aqueous [Ni(C6H12NO4)(H2O)2]⁺, octahedral, triplet, ligand bound by 2 alcohol OH, 1 amine N and 1 carboxyl O, protonated at coordinated alcohol O ×2; ligand, in any protonation state: bicinate by B3LYP-D4/C-PCM with no outer waters -> Ni–O_carboxyl bond distance 2.013 Å, Ni–N(amine) distance 2.092 Å, bond length from Ni to the ligand's alcohol OH 2.118 Å, shortest nickel–water bond length 2.087 Å, longest Ni–OH2 bond length 2.118 Å